[r2SCAN] Ruddlesden-Popper Sr₃Fe₂O₆, substitutional cadmium impurity at the iron site (Cd_Fe), 1 out of 8 (remark: not the ground state; doubtful): spin polarisation near the Fermi level = -24.33 %
[r2SCAN] cubic BaFeO₃, substitutional zirconium impurity at the barium site (Zr_Ba), 1 out of 8 (remark: doubtful): spin polarisation near the Fermi level = -1.90 %
[r2SCAN] FeNi₅Ga₂ (I4/mmm), (100) facet, d_slab = 9.2 Å (remark: doubtful): spin polarisation near the Fermi level = -42.25 %
[r2SCAN+D3(BJ)] VCl₂I (Amm2), substitutional hafnium impurity at the vanadium site (Hf_V), 1 out of 8: spin polarisation near the Fermi level = 99.40 %, net spin moment of the cell = 15 μB, largest spin moment on one atom = 2.179 μB
[HSE06] CoAl₅ (P3̄m1), substitutional germanium impurity at the aluminum site (Ge_Al) (site 2 of 3), 1 out of 20 (remark: doubtful: the run may have ended in a false, metastable or unconverged electronic or spin state): spin polarisation near the Fermi level = -9.19 %, net spin moment of the cell = 4.474 μB, largest spin moment on one atom = 1.442 μB
[HISS] TaCrGaC (P3̄m1), substitutional germanium impurity at the carbon site (Ge_C) (next to 6 Cr), 1 out of 8: spin polarisation near the Fermi level = 11.13 %, net spin moment of the cell = 24.15 μB, largest spin moment on one atom = 3.099 μB
[optB88-vdW] SrPdAs (P6₃/mmc), substitutional cobalt impurity at the palladium site (Co_Pd), 1 out of 8: spin polarisation near the Fermi level = -15.83 %, net spin moment of the cell = 2.554 μB, largest spin moment on one atom = 1.516 μB
[HSE06] Zr₃Co₂Zn (P4/mmm), neutral vacancy on the zinc sublattice (V_Zn), supercell size: 24 atoms: spin polarisation near the Fermi level = 39.36 %, largest spin moment on one atom = 1.811 μB
[r2SCAN+rVV10] Co₅Ni (P6̄2m), (101̄0) facet, d_slab = 7.4 Å (remark: doubtful): spin polarisation near the Fermi level = -54.25 %
[r2SCAN+rVV10] Zr3TiFe4H4 (Fmm2) (remark: doubtful): spin polarisation near the Fermi level = 10.83 %, largest spin moment on one atom = 1.673 μB
[r2SCAN+D3(BJ)] WV₃Se₈ (Cm), freestanding sheet, 2 layers thick (remark: doubtful): spin polarisation near the Fermi level = -13.67 %
[BEEF-vdW] CaV₄O₁₀ (Pm), substitutional zirconium impurity at the vanadium site (Zr_V) (site 1 of 4), 1 out of 8 (remark: doubtful: the result may have an error that comes from the set-up or the analysis): spin polarisation near the Fermi level = -6.01 %, net spin moment of the cell = 0.323 μB
[WC] TaVPd6 (P4/mmm) (remark: doubtful: the average over energy may be far from the value at the Fermi level itself, and can even change the other way): spin polarisation near the Fermi level = 81.28 %
[r2SCAN] MoCoGe, (001) film, about 14 Å thick (on the ordered crystal's own axes), with Ta for the outermost Mo (remark: doubtful): spin polarisation near the Fermi level = 4.90 %, largest spin moment on one atom = 1.615 μB
[PBEsol] Ce₂Pd₂In (P4/mbm), (100) facet, d_slab = 3.8 Å (remark: doubtful): spin polarisation near the Fermi level = 77.77 %
[PBEsol] Fe₅Pt₂PdNi₂ (P4/mmm), (110) facet, d_slab = 5.6 Å (remark: doubtful): spin polarisation near the Fermi level = -59.66 %